First-principles data

decomposition of surface-bound Si₂H₆ to surface-bound SiH₃SiH₂ and H on Rh(211) with 5.6 coadsorbed Cl atoms per nm², 1.07 nm² cell / harmonic transition-state theory on rev-vdW-DF2 (remark: this method missed its lab check on clean surfaces' barriers; a bond is so stretched that an adsorbate may be little more than its pieces; an adsorbed state may be short-lived; the saddle has no imaginary mode on a rigid slab; the saddle is mainly another motion than the bond's breaking) / lg(k_rev/s⁻¹) at 300 °C, site-normalised, unit coverages -6.1
the reaction Ru(dmbd)(CO)3* + O* → Ru(dmbd)(CO)2* + CO2* on Ru(10-15), dmbd: 2,3-dimethylbutadiene / harmonic transition-state theory on r²SCAN+rVV10//rev-vdW-DF2 (remark: the same calculation in rev-vdW-DF2 missed its lab check on barriers; a bond is so stretched that an adsorbate may be little more than its pieces; the barrier may be far too high, as the path may not begin at the reactant's lowest pose; only an estimate, as no saddle converged) / lg(k_rev/s⁻¹) at 300 °C, site-normalised, unit coverages -1.9
the reaction H2O2* → 2 OH* on Mo(110) precovered with 8.9 Cl per nm², 1.12 nm² cell / harmonic transition-state theory on optB88-vdW//rev-vdW-DF2 (remark: the same calculation in rev-vdW-DF2 missed its lab check on clean surfaces' barriers; the layer rearranges into a higher form than its reference, and a lower one may exist; the barrier may be too high, as the path starts above the reactants' lowest state; the saddle is mainly another motion than the bond's breaking) / lg(k_rev/s⁻¹) at 300 °C, site-normalised, unit coverages -34.1
reaction Al(CH3CH(CH2)CH3)2(iPr-amd)* → Al(CH3CH(CH2)CH3)(iPr-amd)* + CH3CH(CH2)CH3* on Al-terminated NiAl(100), iPr-amd: N,N'-diisopropylacetamidinate / harmonic transition-state theory on RPBE//rev-vdW-DF2 / lg(k_rev/s⁻¹) at 300 °C, site-normalised, unit coverages -7.9 / log10 of the reactive sticking probability at 300 °C -22.9